In6Ni3La (space group Pmmn, #59); r2SCAN meta-GGA; reflectance (450 nm) 52 %; reflectance (550 nm) 53 %; reflectance (633 nm) 54 %; reflectance (650 nm) 55 %
MgPt2 (space group Pnma); r2SCAN meta-GGA; reflectance (450 nm) 58 %; reflectance (550 nm) 63 %; reflectance (633 nm) 67 %; reflectance (650 nm) 67 %
Pt3IrLa2Sb4 (space group P-4m2, #115); r2SCAN meta-GGA; reflectance (450 nm) 45 %; reflectance (550 nm) 48 %; reflectance (633 nm) 49 %; reflectance (650 nm) 51 %
Al2MgY2 (space group P4/mbm, #127); r2SCAN meta-GGA; reflectance (450 nm) 53 %; reflectance (550 nm) 52 %; reflectance (633 nm) 52 %; reflectance (650 nm) 51 %
Al2Au3Cu (space group Imma, #74); r2SCAN meta-GGA; reflectance (450 nm) 67 %; reflectance (550 nm) 68 %; reflectance (633 nm) 69 %; reflectance (650 nm) 69 %
CrNiSb2 (space group P-3m1); r2SCAN meta-GGA; reflectance (450 nm) 46 %; reflectance (550 nm) 50 %; reflectance (633 nm) 55 %; reflectance (650 nm) 55 %
Al3IrZr3 (space group Cmcm, #63); r2SCAN meta-GGA; reflectance (450 nm) 45 %; reflectance (550 nm) 51 %; reflectance (633 nm) 53 %; reflectance (650 nm) 54 %
Sn2Ga3ZnY3 (space group P-62m, #189); r2SCAN meta-GGA; reflectance (450 nm) 60 %; reflectance (550 nm) 57 %; reflectance (633 nm) 58 %; reflectance (650 nm) 58 %
EuCd2Sb2 (space group P-3m1); r²SCAN+rVV10; reflectance (450 nm) 47 %; reflectance (550 nm) 45 %; reflectance (633 nm) 41 %; reflectance (650 nm) 40 %
V3Ga (space group Cmcm); r2SCAN meta-GGA; reflectance (450 nm) 55 %; reflectance (550 nm) 53 %; reflectance (633 nm) 57 %; reflectance (650 nm) 57 %
AgV4S8 (space group F-43m); r2SCAN meta-GGA; reflectance (450 nm) 32 %; reflectance (550 nm) 25 %; reflectance (633 nm) 39 %; reflectance (650 nm) 39 %
Zn5Au5Ca2 (space group Pmmm, #47); r2SCAN meta-GGA; reflectance (450 nm) 62 %; reflectance (550 nm) 72 %; reflectance (633 nm) 77 %; reflectance (650 nm) 77 %